At the r2SCAN-D4/SMD//B3LYP-D4 level, aqueous-phase scission of the zirconium–oxygen bond in Zr(OH)3-OZr(OH)3 (a molecular model for ZrO2) by H3PO4 (no additional explicit H2O molecules, 1 mol/L etchant, path in which the incoming group first binds to the metal) (remark: this method missed its lab check; includes the metal's uptake of water; the metal may hold too few waters; forms with a further bridge, which can be much lower, were left out) shows a Gibbs energy of the fourth intermediate relative to the separated reactants (with the bond whole and a new group other than water on the metal, 25 °C) of -74.3 kJ/mol, a Gibbs energy of the fifth transition state relative to the separated reactants (Zr-O breaks, 25 °C) of -38.7 kJ/mol and a Gibbs energy of the product complex relative to the separated reactants (25 °C) of -44.5 kJ/mol.